[PBEsol at r2SCAN's lattice] β-silicon nitride, C_Si-Ti_Si complex, charge 0, Cs symmetry, local vibrational mode: the highest of 2, in a phonon gap (remark: its lab check passed, but had no case like this; may lie within the host's longitudinal optical band): harmonic wavenumber ν̃ = 750 1/cm
[r2SCAN+rVV10] OH/H-terminated Ge(100)-(2×1) (one of each per dimer, all OH on the same side of the dimer row), band of the torsion of OH bonded to Ge (the higher in wavenumber of 2 such; one mode per cell) at the reacting site after the step O-H* + Hf(NEtMe)4 → O-Hf(NEtMe)3* + HNEtMe, cell area 1.3 nm² (remark: the product may have lower forms): band position (harmonic approximation) = 763 1/cm, harmonic wavenumber after deuteration (H → D) = 549 1/cm
[HSE06 at r2SCAN's lattice] silicon (Si), Li_i-O_i complex, charge +1, Cs symmetry, local vibrational mode: the 3rd highest of 4, mainly a stretch of O-Li: ω_harm (64-site cell, 1 k-point) = 578 1/cm
[rev-vdW-DF2] amorphous SiO2 with 4.1 OH per nm², band of the rock of CH3 bonded to N (mixed with the umbrella of CH3 bonded to Si; the highest in wavenumber of 4 such; one mode per cell) at the reacting site before the step O-H* + O-SiMe2(NMe2)* → (O)2SiMe2* + HNMe2 (earlier: SiMe2(NMe2)2 binds at O-H and loses NMe2 as HNMe2), 1.5 nm² cell (remark: such values missed their lab check in r2SCAN+rVV10; one small patch, and a learned potential made the glass): band position (harmonic approximation) = 1249 1/cm
[r2SCAN] 4H-silicon carbide in P6_3mc, N_i-N_i complex, 4H polytype, charge 0, C1 symmetry, local vibrational mode: the 4th highest of 5 found about its light atoms (remark: may lie within the host's longitudinal optical band): harmonic wavenumber ν̃ = 970 1/cm, vibrational frequency in the harmonic approximation with both defect N atoms labeled as ¹⁵N rather than ¹⁴N = 966 1/cm
[PBEsol] hydroxylated monoclinic HfO2(-111), with 2.3 terminal OH and 2.3 bridging OH per nm², band of the skeletal bend at CH bonded to two C (mixed with the skeletal bend at C bonded to two C and N; the 3rd highest in wavenumber of 3 such; one mode per cell) at the reacting site after the step OH* + aniline → NHPh* + H2O, 1.3 nm² cell (remark: such values missed their lab check in r2SCAN+rVV10; the product may have lower forms): band position (harmonic approximation) = 407 1/cm
[ωB97X-D3(BJ)] gaseous Ge(NH2)⁻, triplet, anion of: amidogermanium: harmonic vibrational wavenumber (mode 1 of 6, in increasing order) = 508 1/cm, harmonic vibrational wavenumber (mode 2 of 6, in increasing order) = 575 1/cm, harmonic vibrational wavenumber (mode 3 of 6, in increasing order) = 740 1/cm, harmonic vibrational wavenumber (mode 4 of 6, in increasing order) = 1557 1/cm, harmonic vibrational wavenumber (mode 5 of 6, in increasing order) = 3501 1/cm, harmonic vibrational wavenumber (mode 6 of 6, in increasing order) = 3588 1/cm